crystal & space group & system & functional & result \\
\hline
rhombohedral Sn$_{2}$NbS$_{6}$ & R-3, rhombohedral & - & PBEsol+DMFT & largest paramagnetic-state d-shell local moment at long times 0.207 μ_B; largest equal-time local magnetic moment of any d shell 1.660 μ_B; quasiparticle mass renormalization 1.126 \\
trigonal Ti$_{6}$N$_{2}$O & P-31m, trigonal & neutral point defect V$_{\mathrm{N}}$, 27 atoms per supercell & PBEsol+DMFT & largest paramagnetic-state d-shell local moment at long times 0.108 μ_B; largest equal-time local magnetic moment of any d shell 1.592 μ_B \\
cubic OsCo$_{3}$V$_{4}$ & Im-3m, cubic & - & PBEsol+DMFT & largest paramagnetic-state d-shell local moment at long times 0.897 μ_B; largest equal-time local magnetic moment of any d shell 1.907 μ_B; quasiparticle mass renormalization 2.318 \\
trigonal Co$_{2}$YP$_{2}$ & P-3m1, trigonal & - & PBEsol+DMFT & largest paramagnetic-state d-shell local moment at long times 0.142 μ_B; largest equal-time local magnetic moment of any d shell 1.407 μ_B \\
FeIr6Ga5 & C2/m & Ni substituting for Ir (next to 1 Fe and 7 Ga), 1 in 12 & PBEsol+DMFT & largest paramagnetic-state d-shell local moment at long times 2.785 μ_B; largest equal-time local magnetic moment of any d shell 2.930 μ_B \\
monoclinic Ni$_{2}$Pt$_{4}$Fe$_{3}$ & C2/m, monoclinic & (001) facet, 7.6 Å slab & PBEsol+DMFT & largest paramagnetic-state d-shell local moment at long times 2.963 μ_B; largest equal-time local magnetic moment of any d shell 3.066 μ_B \\
rhombohedral Al$_{8}$Mn$_{5}$ & - & point defect Ti$_{\mathrm{Al}}$ (next to 8 Al and 3 Mn), substituted fraction x = 1/16 & PBEsol+DMFT & largest paramagnetic-state d-shell local moment at long times 2.014 μ_B; largest equal-time local magnetic moment of any d shell 2.731 μ_B \\
Ni2CuAl3 & P4/mmm & - & PBEsol+DMFT & largest paramagnetic-state d-shell local moment at long times 0.021 μ_B; largest equal-time local magnetic moment of any d shell 0.923 μ_B \\